Computed values

mBJ run on alpha-GeTe, -1.2% (0001) biaxial strain finished: theoretical band gap = 0.58 eV; vs experiment: unstrained GeTe (R3m): optical gap = 0.5 eV